{"compound": "Ga2SeS", "space_group": "R3m, #160", "system": "2D form, 1-layer-thick film", "method": "revPBE+D3(BJ)+SOC", "calculated bandgap [eV]": 2.3}
{"compound": "Hf4Zr2C5N", "space_group": "Cm", "method": "GGA-PBEsol", "calculated bandgap [eV]": 0.0}